formula & space group & case & functional & remark & result & measured \\
\hline
FeAl3Si2 & Pbcn & elements: metals & DFT (r2SCAN) & - & minimum site-exchange energy of two unlike atoms 0.30 eV & - \\
Na$_2$YIr$_4$Si$_4$ & I4/mmm & - & DFT (r2SCAN) & - & average surface energy γ$_{avg}$ of the Wulff particle 0.63 J/m2; percentage area of the main crystallographic form in the equilibrium habit 69 %; flatness of the Wulff polyhedron 4.64; degree of elongation of the equilibrium particle shape 1; sphericity of the equilibrium crystal shape 0.64; 5 nm particle formation energy -0.666 eV per atom & - \\
Sr$_4$CuO$_2$(O$_2$)$_3$ & Cc & - & r2SCAN+U+rVV10 & - & maximum atomic magnetic moment μ$_{max}$ 0.57 μB; saturation magnetization 0.00 T; energy by which FM order is favored over the best competing order -144 meV per magnetic atom & - \\
Fe6SnSb & P-6m2 & - & DFT (r2SCAN) & - & calculated electronic band gap 0.00 eV & - \\
LuAM (LuAM) & - & (011) face & DFT (r2SCAN) & - & γ$_{surf}$ 1.49 J/m2 & - \\
Sr$_3$CdO$_4$ & I-43m & - & DFT (r2SCAN) & - & magnetic moment per atom 0.00 μ_B/atom & - \\
Li$_2$CaHf$_2$N$_4$ & R-3m & point defect $\mathrm{V_{N}}^{0}$ & DFT (r2SCAN) & - & change in net magnetic moment per vacancy 0.00 μB & - \\
Cs$_2$PtSn$_3$(11-20) & P-62m & - & r2SCAN+rVV10 & perhaps lowered by a distortion & γ$_{surf}$ 0.35 J/m2 & - \\
TbEr$_3$Br$_6$ & P2/m & - & r2SCAN+rVV10 & - & compression modulus 14 GPa & - \\
PbBi$_4$Si$_5$O$_{18}$ & Pm & - & DFT (r2SCAN) & - & formation enthalpy -2.18 eV per atom & - \\
Sn$_2$(AsO$_4$)(PO$_4$)(OH)$_2$·2H$_2$O & P1 & - & r2SCAN+rVV10 & - & stabilisation energy of the self-trapped hole relative to the delocalised hole 1.25 eV; depth of the hole polaron level 2.96 eV; STH level depth on oxygen 2.96 eV & - \\
WRh3 & P63/mmc & (10-10) surface & DFT (r2SCAN) & - & γ$_{surf}$ 2.60 J/m2 & - \\
LuHf$_2$TaC$_4$ & R-3m & - & DFT (r2SCAN) & the magnetic order is undecided & maximum atomic magnetic moment μ$_{max}$ 0.31 μB; saturation magnetization 0.00 T; Fermi-level spin polarization magnitude 0.00 %; energy by which FM order is favored over the best competing order -2 meV per magnetic atom & - \\
ScIr$_2$Al & Fm-3m & - & DFT (r2SCAN) & - & shear modulus 120 GPa; Young modulus 303 GPa & - \\
YPt$_3$Be$_2$ & P6/mmm & - & DFT (r2SCAN) & - & theoretical density 12.87 g cm⁻³; E$_{hull}$ (compound itself excluded from the hull) -43 meV/atom; E$_{coh}$ per atom 5.84 eV per atom; density of states at the Fermi level 0.23 per eV per atom & - \\
1T-HfS2 & P-3m1 & (0001) surface & r2SCAN+rVV10 & - & γ$_{surf}$ 0.16 J/m2 & - \\
CdZn$_2$BeS$_4$ & Pmn2$_1$ & point defect $\mathrm{P_{S}}$ & the study of a defect (r2SCAN, along one configuration coordinate) & - & room-temperature spectral width of the acceptor emission 0.35 eV; defect Huang-Rhys factor S 10.0 & - \\
YHf$_2$ZrN$_5$ & Cmcm & - & DFT (r2SCAN) & - & clamped-ion permittivity ε$_∞$ computed with the r2SCAN functional 9.41 & - \\
rock salt zirconium nitride(100) & Fm-3m & - & DFT (r2SCAN) & - & work function 2.10 eV & ZrN (Fm-3m): work function 3.9 eV \\
CsThIr$_4$Ge$_4$(001) & P4/mmm & - & DFT (r2SCAN) & - & γ$_{surf}$ 0.33 J/m2 & - \\
Al$_2$SiSe(110) & Pna2$_1$ & - & DFT (r2SCAN) & - & γ$_{surf}$ 0.65 J/m2 & - \\
Pd$_{13}$Te$_3$ & Fd-3m & - & DFT (r2SCAN) & - & magnetic moment per atom 0.00 μ_B/atom & - \\
HgSnSCl$_2$ & Cmcm & - & DFT (r2SCAN) & - & shear modulus 14 GPa; Young modulus 38 GPa & - \\
Pd$_3$PtGa$_4$ & R3 & slab: large & DFT (r2SCAN) & −1.13 eV on another face & E$_{ads}$(S) from r2SCAN -0.75 eV & - \\